DFT results

## La2Rh2Pd, thin film exposing the (100) face, about 9 Å thick (on the ordered crystal's own axes)
PBEsol+U results
N(E) within ~0.2 eV of EF: 0.687 states/eV per atom

## MgRu4FeGa2 (No. 123), neutral Mg on the Ga site (MgGa) (14-fold site), 32-atom cell
PBEsol results
remark: not the ground state
average nearest-neighbor outward relaxation at the defect site: 0.021 Å
maximum host-atom displacement: 0.049 Å

## Ni4GeSi (Pmn21)
PBEsol results
N(E) within ~0.4 eV of EF: 0.436 states/eV per atom

## UTi2O6 (No. 12), (110) surface plane, 3.4 Å film
HISS results
largest single-site spin moment (m_max): 1.622 μ_B

## CaRuAsF (No. 129)
AM05 results
N(E) within ~0.2 eV of EF: 0.242 states/eV per atom

## Ag2GeS3 (No. 9)
PBEsol results
formation enthalpy: -0.24 eV per atom
measured: Ag2GeS3 (Cmc21): formation enthalpy = -198 kJ/mol (298 K, EMF)

## Cs2HfCl4Br2 (C2/m), (100) surface, 19.1 Å film
HSE06 results
electron affinity χ: 1.90 eV

## Ca3Ag2Ge4 (C2/m), (010) surface, 6.5 Å film
LDA results
vacuum work function: 4.01 eV

## Pb4Sn4S7Se (No. 6)
PBEsol results
lattice parameter a: 8.260 Å
unit-cell edge length b: 4.127 Å
unit-cell edge length c: 11.73 Å

## Ca3MnN4 (No. 31), Sc atom occupying a Ca lattice site (ScCa) (site 1 of 2), 1 in 12
r2SCAN+rVV10 results
remark: doubtful: it includes the strain energy of another functional's geometry
ΔE_sub: -1.60 eV

## CsAgTeS3 (No. 14), Cd atom occupying an Ag lattice site (CdAg), 1 in 4
LDA results
computed ε(lowest unoccupied) − ε(highest occupied): 0.000 eV

## BaZnIn (No. 12), neutral Zn self-interstitial (Zn_i), 24-atom cell
r2SCAN results
maximum host-atom displacement: 0.990 Å

## Ti3WNi2 (No. 123), (101) surface plane, 11.7 Å film
HSE06 results
remark: doubtful: it includes the strain energy of another functional's geometry
surface energy per unit area: 2.64 J m-2

## NiAs-type titanium monoselenide (No. 194), Fe atom occupying a Ti lattice site (FeTi), 1 in 18
HSE06 results
remark: doubtful: it includes the strain energy of another functional's geometry
ΔE_sub: -1.52 eV

## RaPtBiO6 (No. 149), neutral O self-interstitial (O_i), 27-atom cell
r2SCAN results
maximum host-atom displacement: 0.142 Å

## NbV3O8 (Cm)
r2SCAN results
N(E) within ~0.4 eV of EF: 0.255 states/eV per atom
spin polarization near EF: 99.96 %
largest single-site spin moment (m_max): 1.325 μ_B